Calculated properties

When a Ga atom (bonded to 4 O at 1.80 to 1.88 Å) in InGaZnO4 in a low-density amorphous state at 5.53 g/cm³ (quenched sample no. 6, free of defects) is calculated with LAK on r2SCAN geometries (remark: such values missed their lab check; a learned potential made the glass), the quadrupole coupling C_Q of ⁷¹Ga is 13.6 MHz.